CCSD(T)//PBE0-D3(BJ) gives the gas-phase reaction TeEtCl → TeCl + Et (remark: spin-orbit coupling is treated only roughly) a bond dissociation enthalpy (BDE) at 298 K of 218.9 kJ/mol.

r²SCAN-D4//PBE0-D3(BJ) gives the gas-phase reaction GaCl2(hmds) → GaCl2 + hmds (hmds: bis(trimethylsilyl)amido) (remark: not checked against measurements) a bond dissociation enthalpy (BDE) at 298 K of 357.0 kJ/mol.

PBE0-D3(BJ) gives the gas-phase reaction ZnCl2(CO) → ZnCl2 + CO (remark: not checked against measurements) a bond dissociation enthalpy (BDE) at 298 K of 16.9 kJ/mol and a reaction entropy at 298 K and 1 bar of 99 J/(mol K).

ωB97M(2)//PBE0-D3(BJ) predicts that the gas-phase reaction Co(CO)2(NO)(NMe3) → Co(CO)2(NO) + NMe3 (remark: this method missed its lab check) has a bond dissociation enthalpy (BDE) at 298 K of 145.3 kJ/mol.

r²SCAN-D4//PBE0-D3(BJ) predicts that the gas-phase reaction AlBr3(PMe3) → AlBr3 + PMe3 (remark: this method missed its lab check) has a bond dissociation enthalpy (BDE) at 298 K of 156.4 kJ/mol.

PBE0-D3(BJ) gives the gas-phase reaction Ca(NH2)2 → Ca(NH2) + NH2 (remark: not checked against measurements) a bond dissociation enthalpy (BDE) at 298 K of 305.5 kJ/mol and a reaction entropy at 298 K and 1 bar of 129 J/(mol K).

PBE0-D3(BJ) gives the gas-phase reaction Si(NMe2)3(NEt2) → Si(NMe2)2(NEt2) + NMe2 (remark: not checked against measurements) a bond dissociation enthalpy (BDE) at 298 K of 389.4 kJ/mol and a reaction entropy at 298 K and 1 bar of 219 J/(mol K).

PBE0-D3(BJ) gives the gas-phase reaction P(OH) → P + OH (remark: not checked against measurements) a bond dissociation enthalpy (BDE) at 298 K of 368.3 kJ/mol and a reaction entropy at 298 K and 1 bar of 104 J/(mol K).

ωB97M-V//PBE0-D3(BJ) gives the gas-phase reaction LaPhCl2 → LaCl2 + Ph (remark: not checked against measurements) a bond dissociation enthalpy (BDE) at 298 K of 341.0 kJ/mol, a reaction Gibbs free energy at 298 K and 1 bar of 292 kJ/mol, a reaction Gibbs free energy at 500 K and 1 bar of 256 kJ/mol and a reaction Gibbs free energy at 700 K and 1 bar of 220 kJ/mol.

CCSD(T)//PBE0-D3(BJ) predicts that the gas-phase reaction InH(NMe2)2 → InH(NMe2) + NMe2 (remark: not checked against measurements) has a bond dissociation enthalpy (BDE) at 298 K of 250.8 kJ/mol.

r²SCAN-D4//PBE0-D3(BJ) predicts that the gas-phase reaction MgCp2(PMe3) → MgCp2 + PMe3 (remark: not checked against measurements) has a bond dissociation enthalpy (BDE) at 298 K of 29.4 kJ/mol.

ωB97M-V//PBE0-D3(BJ) predicts that the gas-phase reaction Cu(hfac)2(OH2) → Cu(hfac)2 + H2O (hfac: hexafluoroacetylacetonato) (remark: this method missed its lab check) has a bond dissociation enthalpy (BDE) at 298 K of 37.2 kJ/mol, a reaction Gibbs free energy at 298 K and 1 bar of 4 kJ/mol, a reaction Gibbs free energy at 500 K and 1 bar of -20 kJ/mol and a reaction Gibbs free energy at 700 K and 1 bar of -44 kJ/mol.

CCSD(T)//PBE0-D3(BJ) predicts that the gas-phase reaction MnI → Mn + I has a bond dissociation enthalpy (BDE) at 298 K of 209.5 kJ/mol.

ωB97M(2)//PBE0-D3(BJ) gives the gas-phase reaction In(iPrCp) → In + iPrCp (remark: not checked against measurements; spin-orbit coupling is treated only roughly) a bond dissociation enthalpy (BDE) at 298 K of 313.0 kJ/mol.

ωB97M-V//PBE0-D3(BJ) predicts that the gas-phase reaction Ru(EtCp)Me(CO)2 → Ru(EtCp)Me(CO) + CO (remark: this method missed its lab check) has a bond dissociation enthalpy (BDE) at 298 K of 191.5 kJ/mol, a reaction Gibbs free energy at 298 K and 1 bar of 142 kJ/mol, a reaction Gibbs free energy at 500 K and 1 bar of 108 kJ/mol and a reaction Gibbs free energy at 700 K and 1 bar of 74 kJ/mol.

PBE0-D3(BJ) gives the gas-phase reaction ZnCl(NH2) → Zn(NH2) + Cl a bond dissociation enthalpy (BDE) at 298 K of 441.7 kJ/mol and a reaction entropy at 298 K and 1 bar of 129 J/(mol K).

CCSD(T)//PBE0-D3(BJ) gives the gas-phase reaction Ti(NMe2)(OMe)3 → Ti(OMe)3 + NMe2 (remark: not checked against measurements) a bond dissociation enthalpy (BDE) at 298 K of 303.4 kJ/mol.

PBE0-D3(BJ) predicts that the gas-phase reaction SbH2(NEt2) → SbH2 + NEt2 (remark: not checked against measurements) has a bond dissociation enthalpy (BDE) at 298 K of 187.7 kJ/mol and a reaction entropy at 298 K and 1 bar of 172 J/(mol K).

ωB97M-V//PBE0-D3(BJ) gives the gas-phase reaction Rh(acac)(chd) → Rh(acac) + chd (acac: acetylacetonato, chd: 1,3-cyclohexadiene) (remark: not checked against measurements; unsure, as CCSD(T) disagrees; spin-contaminated; a ground state's spin is unsure) a bond dissociation enthalpy (BDE) at 298 K of 288.0 kJ/mol, a reaction Gibbs free energy at 298 K and 1 bar of 230 kJ/mol, a reaction Gibbs free energy at 500 K and 1 bar of 188 kJ/mol and a reaction Gibbs free energy at 700 K and 1 bar of 147 kJ/mol.

ωB97M(2)//PBE0-D3(BJ) gives the gas-phase reaction Si(NCO)4 → Si(NCO)3 + NCO (remark: not checked against measurements) a bond dissociation enthalpy (BDE) at 298 K of 523.2 kJ/mol.

CCSD(T)//PBE0-D3(BJ) predicts that the gas-phase reaction B(NH2)(NMe2)2 → B(NH2)(NMe2) + NMe2 (remark: not checked against measurements) has a bond dissociation enthalpy (BDE) at 298 K of 458.8 kJ/mol.

ωB97M-V//PBE0-D3(BJ) gives the gas-phase reaction MoCl2(OH)3 → MoCl2(OH)2 + OH (remark: not checked against measurements) a bond dissociation enthalpy (BDE) at 298 K of 283.8 kJ/mol, a reaction Gibbs free energy at 298 K and 1 bar of 235 kJ/mol, a reaction Gibbs free energy at 500 K and 1 bar of 202 kJ/mol and a reaction Gibbs free energy at 700 K and 1 bar of 169 kJ/mol.

ωB97M(2)//PBE0-D3(BJ) predicts that the gas-phase reaction Ti(SiMe3)(NMe2)3 → Ti(NMe2)3 + SiMe3 (remark: not checked against measurements) has a bond dissociation enthalpy (BDE) at 298 K of 242.5 kJ/mol.

ωB97M(2)//PBE0-D3(BJ) gives the gas-phase reaction Cr(C6H6)(CO)3 → Cr(C6H6)(CO)2 + CO (remark: this method missed its lab check; a ground state's spin is unsure) a bond dissociation enthalpy (BDE) at 298 K of 257.4 kJ/mol.

ωB97M(2)//PBE0-D3(BJ) predicts that the gas-phase reaction ScCl2(OMe) → ScCl2 + OMe (remark: not checked against measurements) has a bond dissociation enthalpy (BDE) at 298 K of 490.7 kJ/mol.

ωB97M-V//PBE0-D3(BJ) in PySCF gives the gas-phase reaction P(NMe2) → P + NMe2 (remark: not checked against measurements) a bond dissociation enthalpy (BDE) at 298 K of 295.9 kJ/mol.

CCSD(T)//PBE0-D3(BJ) gives the gas-phase reaction CrO2I2 → CrO2I + I (remark: a large T1 diagnostic) a bond dissociation enthalpy (BDE) at 298 K of 183.0 kJ/mol.

PBE0-D3(BJ) predicts that the gas-phase reaction Sn(NMe2)3(OiPr) → Sn(NMe2)2(OiPr) + NMe2 (remark: not checked against measurements) has a bond dissociation enthalpy (BDE) at 298 K of 216.0 kJ/mol and a reaction entropy at 298 K and 1 bar of 198 J/(mol K).

PBE0-D3(BJ) gives the gas-phase reaction CBr → C + Br a bond dissociation enthalpy (BDE) at 298 K of 347.2 kJ/mol and a reaction entropy at 298 K and 1 bar of 100 J/(mol K).

PBE0-D3(BJ) gives the gas-phase reaction WCl2(NH2)4 → WCl(NH2)4 + Cl a bond dissociation enthalpy (BDE) at 298 K of 241.1 kJ/mol and a reaction entropy at 298 K and 1 bar of 151 J/(mol K).

ωB97M-V//PBE0-D3(BJ) predicts that the gas-phase reaction B(OiPr)3 → B(OiPr)2 + OiPr (remark: not checked against measurements) has a bond dissociation enthalpy (BDE) at 298 K of 574.2 kJ/mol, a reaction Gibbs free energy at 298 K and 1 bar of 511 kJ/mol, a reaction Gibbs free energy at 500 K and 1 bar of 465 kJ/mol and a reaction Gibbs free energy at 700 K and 1 bar of 419 kJ/mol.

r²SCAN-D4//PBE0-D3(BJ) predicts that the gas-phase reaction GeMe3(OSiMe3) → GeMe3 + OSiMe3 (remark: not checked against measurements) has a bond dissociation enthalpy (BDE) at 298 K of 439.6 kJ/mol.